Computed values

DFT-r2SCAN predicts that Na_{Si} in zinc-blende Ge0.5Si0.5 has a unpaired electrons (charge 0) of 1, a unpaired electrons (charge -2) of 1, a local moment on the Na atom (charge 0, in its PAW sphere) of 0.01 μB and a local moment on the Na atom (charge -2, in its PAW sphere) of 0.01 μB.

DFT-r2SCAN predicts that Hf_{Si} in β-Si3N4 (remark: the spin is unsure) has a unpaired electrons (charge 0) of 0.0, a unpaired electrons (charge -1) of 1, a unpaired electrons (charge -2) of 0.0, a unpaired electrons (charge -4) of 0.0 and a local moment on the Hf atom (charge -1, in its PAW sphere) of 0.35 μB.

DFT-r2SCAN predicts that N_{i} in WO3 in P21/c, #14 (remark: the spin is unsure; a lower state may be missing) has a unpaired electrons (charge +3) of 0.0, a unpaired electrons (charge +1) of 0.0, a unpaired electrons (charge 0) of 1 and a local moment on the N atom (charge 0, in its PAW sphere) of 0.33 μB.

DFT-r2SCAN predicts that Fe_{B} in c-BN has a unpaired electrons (charge +1) of 0.0, a unpaired electrons (charge -1) of 4, a unpaired electrons (charge -2) of 3, a local moment on the Fe atom (charge -1, in its PAW sphere) of 3.17 μB and a local moment on the Fe atom (charge -2, in its PAW sphere) of 2.23 μB.

DFT-r2SCAN gives interstitial Mo in α-quartz GeO2 in P3121 (remark: the spin is unsure; a lower state may be missing) a unpaired electrons (charge 0) of 2, a unpaired electrons (charge -1) of 1, a unpaired electrons (charge -2) of 2, a local moment on the Mo atom (charge +5, in its PAW sphere) of 0.81 μB, a local moment on the Mo atom (charge +4, in its PAW sphere) of 1.68 μB and a local moment on the Mo atom (charge +3, in its PAW sphere) of 0.81 μB.

DFT-r2SCAN gives Mg_{C} in 4H-SiC (on the 2a site with 4 Si neighbours at a mean 1.89 Å) (remark: the spin is unsure) a unpaired electrons (charge +4) of 0.0, a unpaired electrons (charge +3) of 1, a unpaired electrons (charge +2) of 2, a unpaired electrons (charge 0) of 0.0, a local moment on the Mg atom (charge +3, in its PAW sphere) of 0.05 μB and a local moment on the Mg atom (charge +2, in its PAW sphere) of 0.10 μB.

DFT-r2SCAN gives Mg_{Si} in sinoite (Si2ON2) (remark: the spin is unsure) a unpaired electrons (charge +4) of 0.0, a unpaired electrons (charge +2) of 0.0, a unpaired electrons (charge 0) of 2, a unpaired electrons (charge -1) of 1 and a unpaired electrons (charge -2) of 0.0.

DFT-r2SCAN gives Ag_{i} in t-ZrO2 (remark: the spin is unsure; a lower state may be missing) a unpaired electrons (charge +2) of 1, a unpaired electrons (charge +1) of 0.0, a unpaired electrons (charge -1) of 0.0 and a local moment on the Ag atom (charge +2, in its PAW sphere) of 0.33 μB.

r2SCAN+rVV10 predicts that C_{Bi} in rhombohedral Bi2Te3 has a unpaired electrons (charge 0) of 1, a unpaired electrons (charge -1) of 0.0 and a local moment on the C atom (charge 0, in its PAW sphere) of 0.29 μB.

DFT-r2SCAN gives Ba_{Al} in AlN (remark: the spin is unsure) a unpaired electrons (charge +2) of 1, a unpaired electrons (charge 0) of 1, a unpaired electrons (charge -1) of 0.0 and a local moment on the Ba atom (charge +2, in its PAW sphere) of 0.07 μB.

DFT-r2SCAN predicts that Sc_{Hf} in ordered Hf0.5Zr0.5O2 in Cmmm, #65 has a unpaired electrons (charge 0) of 1 and a unpaired electrons (charge -1) of 0.0.

r2SCAN+rVV10 gives N_{S} in 2H-WS2 a unpaired electrons (charge 0) of 1, a unpaired electrons (charge -1) of 0.0 and a local moment on the N atom (charge 0, in its PAW sphere) of 0.14 μB.

DFT-r2SCAN gives Ru_{Hf} in monoclinic HfO2 in P21/c, #14 (remark: the spin is unsure) a unpaired electrons (charge -4) of 0.0, a local moment on the Ru atom (charge +3, in its PAW sphere) of 0.74 μB, a local moment on the Ru atom (charge +2, in its PAW sphere) of 1.36 μB, a local moment on the Ru atom (charge +1, in its PAW sphere) of 2.14 μB, a local moment on the Ru atom (charge 0, in its PAW sphere) of 1.57 μB and a local moment on the Ru atom (charge -1, in its PAW sphere) of 0.88 μB.

r2SCAN+rVV10 gives Sn_{Cd} in wurtzite CdSe in P63mc, #186 a unpaired electrons (charge +2) of 0.0, a unpaired electrons (charge +1) of 1 and a unpaired electrons (charge 0) of 0.0.

DFT-r2SCAN predicts that Ni on Sn's site in rutile SnO2 in P42/mnm has a unpaired electrons (charge 0) of 0.0, a unpaired electrons (charge -2) of 2 and a local moment on the Ni atom (charge -2, in its PAW sphere) of 1.68 μB.

DFT-r2SCAN gives Co_{i} in Cu2O in Pn-3m, #224 (remark: a lower state may be missing) a unpaired electrons (charge +1) of 2 and a local moment on the Co atom (charge +1, in its PAW sphere) of 1.72 μB.